| Formula | Case | Theory | Result |
|---|---|---|---|
| two-atom system of uncharged Ge and Xe in free space | lowest electronic state found, spin-unrestricted | scalar-relativistic r²SCAN | ⟨S^2⟩ at 0.7 Å separation 2.03; ⟨S^2⟩ at 0.8 Å separation 2.02; ⟨S^2⟩ at 0.9 Å separation 2.02; ⟨S^2⟩ at 1 Å separation 2.01; ⟨S^2⟩ at 1.1 Å separation 2.01; ⟨S^2⟩ at 1.2 Å separation 2.01 |
| two-atom system of uncharged Fe and Tc in free space | lowest electronic state found, spin-unrestricted | scalar-relativistic r²SCAN | ⟨S^2⟩ at 0.25 Å separation 0.75; ⟨S^2⟩ at 0.3 Å separation 0.76; ⟨S^2⟩ at 0.35 Å separation 0.76; ⟨S^2⟩ at 0.4 Å separation 0.76; ⟨S^2⟩ at 0.45 Å separation 0.76; ⟨S^2⟩ at 0.5 Å separation 0.76 |
| two-atom system of uncharged S and Ar in free space | lowest electronic state found, spin-unrestricted | scalar-relativistic r²SCAN | ⟨S^2⟩ at 0.45 Å separation 0.00; ⟨S^2⟩ at 0.5 Å separation 0.00; ⟨S^2⟩ at 0.6 Å separation 0.00; ⟨S^2⟩ at 0.7 Å separation 6.01; ⟨S^2⟩ at 0.8 Å separation 6.01; ⟨S^2⟩ at 0.9 Å separation 0.00 |
| two-atom system of uncharged As and Hg in free space | lowest electronic state found, spin-unrestricted | scalar-relativistic r²SCAN | ⟨S^2⟩ at 0.8 Å separation 0.75; ⟨S^2⟩ at 0.9 Å separation 0.75; ⟨S^2⟩ at 1 Å separation 0.76; ⟨S^2⟩ at 1.1 Å separation 0.75; ⟨S^2⟩ at 1.2 Å separation 0.75; ⟨S^2⟩ at 1.3 Å separation 0.75 |
| an isolated pair of neutral B and Co atoms | lowest electronic state found, spin-unrestricted | scalar-relativistic r²SCAN | ⟨S^2⟩ at 1.4 Å separation 2.05 |
| two-atom system of uncharged Ar and Zr in free space | lowest electronic state found, spin-unrestricted | scalar-relativistic r²SCAN | ⟨S^2⟩ at 2 Å separation 2.47; ⟨S^2⟩ at 2.2 Å separation 6.00; ⟨S^2⟩ at 2.4 Å separation 6.00; ⟨S^2⟩ at 2.6 Å separation 6.00; ⟨S^2⟩ at 2.8 Å separation 6.00; ⟨S^2⟩ at 3 Å separation 6.00 |
| two-atom system of uncharged Pt and Pb in free space | lowest electronic state found, spin-unrestricted | scalar-relativistic r²SCAN | ⟨S^2⟩ at 1.6 Å separation 0.00; ⟨S^2⟩ at 1.8 Å separation 0.00; ⟨S^2⟩ at 2 Å separation 0.00; ⟨S^2⟩ at 2.2 Å separation 0.00 |
| an isolated pair of neutral Sr and Cs atoms | lowest electronic state found, spin-unrestricted | scalar-relativistic r²SCAN | ⟨S^2⟩ at 2.4 Å separation 0.86; ⟨S^2⟩ at 2.6 Å separation 0.88; ⟨S^2⟩ at 2.8 Å separation 0.90; ⟨S^2⟩ at 3 Å separation 0.91; ⟨S^2⟩ at 3.25 Å separation 0.92; ⟨S^2⟩ at 3.5 Å separation 0.93 |
| two-atom system of uncharged V and Tl in free space | lowest electronic state found, spin-unrestricted | scalar-relativistic r²SCAN | ⟨S^2⟩ at 0.3 Å separation 0.00; ⟨S^2⟩ at 0.35 Å separation 0.00; ⟨S^2⟩ at 0.4 Å separation 0.00; ⟨S^2⟩ at 0.45 Å separation 0.00; ⟨S^2⟩ at 0.5 Å separation 0.00; ⟨S^2⟩ at 0.6 Å separation 2.04 |
| two-atom system of uncharged Ar and Ca in free space | lowest electronic state found, spin-unrestricted | scalar-relativistic r²SCAN | ⟨S^2⟩ at 3 Å separation 0.00; ⟨S^2⟩ at 3.25 Å separation 0.00; ⟨S^2⟩ at 3.5 Å separation 0.00; ⟨S^2⟩ at 3.75 Å separation 0.00; ⟨S^2⟩ at 4 Å separation 0.00 |
| two-atom system of uncharged Be and Rb in free space | lowest electronic state found, spin-unrestricted | scalar-relativistic r²SCAN | ⟨S^2⟩ at 0.8 Å separation 3.76; ⟨S^2⟩ at 0.9 Å separation 0.76; ⟨S^2⟩ at 1 Å separation 0.77; ⟨S^2⟩ at 1.1 Å separation 3.75; ⟨S^2⟩ at 1.2 Å separation 3.75; ⟨S^2⟩ at 1.3 Å separation 3.75 |
| two-atom system of uncharged V and Zr in free space | lowest electronic state found, spin-unrestricted | scalar-relativistic r²SCAN | ⟨S^2⟩ at 2 Å separation 4.05 |